Simulation summary

r2SCAN+D3(BJ) predicts that AgCu₆In₅ in No. 156 has an average DOS within approximately ±0.4 eV of the Fermi level of 0.335 states/eV per atom. DFT (LDA) gives NaGe₅ in No. 113 an average DOS within approximately ±0.4 eV of the Fermi level of 0.198 states/eV per atom.